Computed values

LuZrGe4 (lutetium zirconium germanide) (Pm) was studied in PET-OMAD-S (machine-learned potential), where its polycrystalline shear modulus in the Voigt-Reuss-Hill approximation equals 59.25 GPa, its E_Hill equals 147.0 GPa, its polycrystalline Poisson's ratio ν (Hill average) equals 0.240, its longitudinal sound velocity v_l (polycrystalline) equals 4.568 km s⁻¹, its polycrystalline transverse sound velocity equals 2.671 km s⁻¹ and its Debye temperature from elastic constants equals 333.1 K.

Within HSE, MgLa2GeO6 (R-3) (at 20 GPa) is found to have a dilatation ΔV/V of -9.206 %.

Y2Cu2Te (yttrium copper telluride) (P-6m2) was studied in HSEsol, where its calculated band gap equals 0.00 eV.

Sn5Ge4Pb3 (Cm) was studied in GGA-PBEsol, where its enthalpy of formation equals 0.18 eV/atom.

Within GGA-PBEsol, Na2YScS4 (sodium yttrium scandium sulfide) (P2/m) is found to have a polycrystalline transverse sound velocity of 3.325 km s⁻¹ and a Debye temperature from elastic constants of 398.2 K.

Within r²SCAN, PbNb2O6 (lead niobium oxide) (C2/m) is found to have an enthalpy of formation of -2.64 eV/atom.

C4GeSi3Sn2 (P3m1) was studied in r²SCAN, where its electronic density of states near the Fermi level (within about 0.2 eV) equals 0.089 states/eV per atom.

La5TiIn2N2 (lanthanum titanium indium nitride) (I4/mmm) was studied in SevenNet-0 (machine-learned potential), where its C44 equals 19.83 GPa, its polycrystalline Poisson's ratio ν (Hill average) equals 0.344, its longitudinal sound velocity v_l (polycrystalline) equals 3.867 km s⁻¹, its polycrystalline transverse sound velocity equals 1.886 km s⁻¹ and its Debye temperature from elastic constants equals 216.7 K.